Simulation summary

amorphous InGaZnO4, Zn atom (bonded to 5 O; 3.94 Å from the defect) at interstitial H (charge -1; as a hydroxyl; nearest metals Ga at 2.5 Å, Zn at 2.7 Å, In at 3.0 Å, In at 3.2 Å and Zn at 3.6 Å) / HSE06 on r2SCAN geometries (remark: such values missed their lab check; a learned potential made the glass; metals trap two of the electrons, and in HSE06 such forms are almost never as stable as charge +1; includes a lasting rearrangement of the glass) / quadrupole coupling C_Q of ⁶⁷Zn 22.5 MHz
clean C54-TiSi2(001), reaction HfCl4 → HfCl3* + Cl* at a full inhibitor layer of aniline (bound by aniline → C6H6N* + H*; 4.5 per nm²), 1.57 nm² surface unit cell, gas-phase pressure of 10 Pa / transition-state theory on r2SCAN+rVV10 (remark: not checked against measurements; from a constrained structure, not a true saddle; the inhibitors move aside, over an unknown barrier; the slab has a lower form; the top may be a constrained point on the way into the layer; with estimated vibrations) / log10 of the prefactor of the reaction from the adsorbed state in s⁻¹ (250 °C) 13.5 / log10 of the rate constant of the reaction from the adsorbed state in s⁻¹ (250 °C) -11.7
cobalt monosilicide (P213, #198), antisite mixing between the sublattices, long-range order parameter 0.50, where 1 is ordered and 0 random, begun with parallel moments, atoms at rest, averaged over directions, two spin channels in parallel / LDA + Kubo-Greenwood on PBEsol geometries (remark: not checked against measurements; spin mixing could raise it; the true value may be far higher, owing to localization; the lattice partly rebuilt itself on relaxing; a cell changed shape, which a film might not allow; not fully relaxed) / residual resistivity 251 μΩ cm
aqueous cleavage of the Si-C bond of SiF-CH2 at a corner of the cage Si4(CH2)6, whose other corners bear H (a cluster model of SiC) by acid hydrolysis with H3O⁺, with 3 extra water molecules treated explicitly, 1 mol L⁻¹ etchant, direct pathway involving no adduct / ωB97M-V/SMD//B3LYP-D4 (remark: this method missed its lab check; probably too high, as the hydronium must stay beside the bond) / Gibbs energy of the reactant complex relative to the separated reactants (25 °C) 35.1 kJ/mol / Gibbs energy of the transition state relative to the separated reactants (Si-O forms, Si-C breaks and 4 H transfers, 25 °C) 179.0 kJ/mol / Gibbs energy of the product complex relative to the separated reactants (25 °C) -29.0 kJ/mol
amorphous multicomponent oxide with In, Ga and Zn cations in a mole ratio of 4:2:3, O atom (bonded to 1 In, 1 Ga and 1 Zn at 1.83 to 2.11 Å), no defects, quench #6 / LAK on r2SCAN geometries (remark: such values missed their lab check; a learned potential made the glass; the sign means little, as η is near 1) / quadrupole coupling C_Q of ¹⁷O 4.14 MHz
gas-phase reaction InH3 + H2O → InH2(OH) + H2 / CCSD(T)//PBE0-D3(BJ) (remark: not checked against measurements; the barrier from the reactants' complex may be much higher) / activation enthalpy at 298 K (one step, from separated reactants) 51.7 kJ/mol
reaction Ir(acac)2* + O* → Ir(acac)* + CH3C(O)2CHC(CH3)O* on Ir(111), acac: acetylacetonate / rev-vdW-DF2 (remark: this method missed its lab check; the saddle is only one stage's, and another may be higher; a lower path, on which other bonds change too, may exist; a much lower path may exist; DFT didn't follow the whole path) / activation barrier from the separately adsorbed reactants 2.42 eV
4H-silicon carbide, O_i, lowest-energy configuration for each charge state / DFT-HSE06 (remark: not checked against measurements) / change in formation energy at a hydrostatic volume change of -1.5% (charge -2, Fermi level at the valence band top) 222 meV / change in formation energy at a hydrostatic volume change of +1.5% (charge -2, Fermi level at the valence band top) -217 meV / change in formation energy at -2% biaxial strain in the (001) plane (charge -2, Fermi level at the valence band top) 324 meV / change in formation energy at +2% biaxial strain in the (001) plane (charge -2, Fermi level at the valence band top) -675 meV / change in formation energy at -1% strain under uniaxial stress along [100] in the most favourable orientation (charge -2, Fermi level at the valence band top) -40 meV / change in formation energy at +1% strain under uniaxial stress along [100] in the most favourable orientation (charge -2, Fermi level at the valence band top) -170 meV
polar orthorhombic (Pca21) ZrO2 with Gd on 6.25% of the cation sites and compensating vacancies on 1.56% of the O sites, (001) film at 0% biaxial strain, one quasi-random Zr30Gd2O63 cell, uniform polarization reversal with the polar and spacer layers swapping roles / r2SCAN+rVV10 (remark: this method missed its lab check; real films switch at far lower fields) / intrinsic coercive field from the path's steepest slope (forward) 5.2 MV/cm / intrinsic coercive field from the path's steepest slope (backward) 5.3 MV/cm
gaseous BMe2(NEt2), name: (diethylamino)dimethylborane / binary-encounter-Bethe (BEB) theory on Hartree-Fock orbitals with an ωB97M-V threshold (remark: not checked against measurements) / electron-impact ionization rate coefficient (Maxwellian electrons, kT = 2 eV) 3.8e-16 m³/s / electron-impact ionization rate coefficient (Maxwellian electrons, kT = 3 eV) 3.2e-15 m³/s / electron-impact ionization rate coefficient (Maxwellian electrons, kT = 5 eV) 2.3e-14 m³/s / electron-impact ionization rate coefficient (Maxwellian electrons, kT = 10 eV) 1.3e-13 m³/s
a-HfO2 (6.7 OH/nm²), reaction O-H* + MoOF4 → O-MoF4(OH)*, 1.19 nm² periodic slab model / HSE06-D3(BJ)//r2SCAN+rVV10 (remark: r2SCAN+rVV10 missed its lab check on barriers; a higher saddle may lie on the way; one patch of a glass that a learned potential made; other bonds change too; the saddle may be that of another motion) / transition-state energy (relative to the separated reactants) -0.91 eV
the gas-phase dissociative electron attachment e⁻ + AlMe2F → AlMe2⁻ + F / B2GP-PLYP-D3(BJ)//ωB97X-D3(BJ) (remark: not checked against measurements) / thermochemical threshold energy at 0 K 6.08 eV
a shorted capacitor of tetragonal (P4mm) KNbO3 (001) between LaO-ended LaNiO3(001) electrodes, 17 cation planes thick, ending in NbO2, cubic perovskite LaNiO3 strained to fit the film, abrupt single-domain model, planes counted from the interface that the polarization points away from / r2SCAN+rVV10 (remark: not checked against measurements) / mean cation Bader charge in cation plane 13 2.82 e / mean cation Bader charge in cation plane 14 0.83 e / mean cation Bader charge in cation plane 15 2.84 e / mean cation Bader charge in cation plane 16 0.83 e / mean cation Bader charge in cation plane 17 2.78 e
gaseous SnMe3(NMe2)⁺, doublet, cation of: (dimethylamido)trimethyltin / ωB97X-D3(BJ) / Sn-C distance (center to ligand) 2.110 Å / Sn-N distance 2.201 Å / C-Sn-C angle 117 degrees / smallest C-Sn-N angle 99 degrees / largest C-Sn-N angle 102 degrees
diamond cubic silicon, Cr_i-Al_Si pair, charge +1, spin 2, about Cs symmetry, nucleus: Si with 4 Si at 2.33 to 2.42 Å and 1 Cr at 2.53 Å, 2.53 Å from the atom with the most spin, mean of 2 alike / DFT-HSE06 (remark: the isotropic part lacks core polarization) / principal ²⁹Si hyperfine value (smallest in size) 5.91 MHz / principal ²⁹Si hyperfine value (middle in size) 7.66 MHz / principal ²⁹Si hyperfine value (largest in size) 9.49 MHz
Cl⁻ production by DEA to gas-phase SO2Cl2 with SO2Cl as the neutral fragment / CCSD(T)//ωB97X-D3(BJ) (remark: not checked against measurements) / thermochemical threshold energy at 0 K -0.99 eV